DFT results

Within r2SCAN, Rh₇Sn₃ in #12 (+1.5% uniaxial strain along [010]) is found to have a D(E) averaged from about 0.2 eV below to about 0.2 eV above E_F of 0.623 states/eV per atom, an energy relative to the unstrained structure of 1.757 meV atom⁻¹ and a uniaxial stress σ (positive in tension) of 2.417 GPa.

Within rev-vdW-DF2, TiMoS₂Te₂ in #187 is found to have a D(E) averaged from about 0.2 eV below to about 0.2 eV above E_F of 0.722 states/eV per atom, a DOS spin polarization near E_F of 24.76 % and a highest spin magnetic moment among all atomic sites of 0.172 Bohr magnetons.

Within rev-vdW-DF2, SnPtS3Te in P3m1 is found to have a D(E) averaged from about 0.2 eV below to about 0.2 eV above E_F of 0.397 states/eV per atom, a G_VRH of 14.88 GPa, a VRH Young's modulus of 38.91 GPa, a C11 of 84.81 GPa, a C12 of 24.19 GPa and a C13 of 23.56 GPa.

V₄ZnC₂As in #187 (-1.5% uniaxial strain along [11-20]) was studied in HSE12s, where its D(E) averaged from about 0.2 eV below to about 0.2 eV above E_F equals 0.399 states/eV per atom, its energy relative to the unstrained structure equals 2.756 meV atom⁻¹ and its uniaxial stress σ (positive in tension) equals -5.211 GPa.

Within LDA, Nb₂WMo₄ in #42 (at 4 GPa) is found to have a D(E) averaged from about 0.2 eV below to about 0.2 eV above E_F of 0.552 states/eV per atom.

Within r2SCAN, MoIrNi in #11 (-1% biaxial strain in the (001) plane) is found to have a D(E) averaged from about 0.2 eV below to about 0.2 eV above E_F of 0.722 states/eV per atom, an energy relative to the unstrained structure of 3.516 meV atom⁻¹ and an average in-plane stress (σ_xx + σ_yy)/2 (tensile > 0) of -4.266 GPa.

Within AM05, BaAs₃ in #12 (-2% uniaxial strain along [001]) is found to have a D(E) averaged from about 0.2 eV below to about 0.2 eV above E_F of 0.102 states/eV per atom, an energy relative to the unstrained structure of 1.798 meV atom⁻¹ and a uniaxial stress σ (positive in tension) of -1.055 GPa.

Within N12, Lu₂IrCo in #123 is found to have a D(E) averaged from about 0.2 eV below to about 0.2 eV above E_F of 0.414 states/eV per atom, a mean magnitude of the group velocity on the Fermi surface of 5.313 10⁵ m/s, a DOS spin polarization near E_F of 27.72 %, a highest spin magnetic moment among all atomic sites of 0.580 Bohr magnetons, a MAE (positive for easy axis) of -0.055 meV atom⁻¹ and a magneto-crystalline anisotropy energy (MAE) per volume (positive values favour an easy axis) of -0.496 MJ/m³.

YZn₃Al₂ in #65 (on the lattice of YCu3Al2) was studied in r2SCAN, where its D(E) averaged from about 0.2 eV below to about 0.2 eV above E_F equals 0.387 states/eV per atom.

MoCo₅Si₄ in #123 was studied in MS-B86bl, where its D(E) averaged from about 0.2 eV below to about 0.2 eV above E_F equals 0.324 states/eV per atom, its DOS spin polarization near E_F equals 44.09 % and its highest spin magnetic moment among all atomic sites equals 0.863 Bohr magnetons.

Within mBEEF, Sr₄Ga₂Ge₂BiAs in #6 (on the lattice of Sr4Al2Ge2BiAs) is found to have a D(E) averaged from about 0.2 eV below to about 0.2 eV above E_F of 0.260 states/eV per atom.

Within HSE06, La₂Pt₃ZnSb₄ in #115 is found to have a D(E) averaged from about 0.2 eV below to about 0.2 eV above E_F of 0.167 states/eV per atom.